r²SCAN gives tetragonal BaCa3Ti4O12 [P4/mmm] an atomic volume of 11.8 Å^3/atom.
r²SCAN predicts that trigonal SrRu2O6 [P-31m] has a shear modulus of 43 GPa and a modulus of elasticity in tension of 113 GPa.
r²SCAN predicts that trigonal CaAl2C2 [P-3m1] has a shear modulus of 117 GPa and a modulus of elasticity in tension of 271 GPa.
r2SCAN+rVV10 gives PrIr3B2 [P6/mmm] a shear modulus of 141 GPa and a modulus of elasticity in tension of 359 GPa.
HSE06 gives orthorhombic ScGeTe4 [Cmc21] a computed electronic band gap of 0.00 eV.
r²SCAN predicts that cubic TaGe [P213] has a volumetric mass density of 12.63 g/cm³, a formation energy ΔE_cp relative to the most competing phases of 18 meV atom⁻¹, an atomisation energy per atom of 6.23 eV/atom and a total density of states (TDOS) at E_F of 0.31 per eV per atom.
r²SCAN gives LiGdZn2Ge2 [P63/mmc] (remark: the magnetic order is undecided) a net magnetization of 0.00 μ_B/atom.
r²SCAN gives SrTa2Nb2O6 [P4/mmm] a net magnetization of 0.00 μ_B/atom.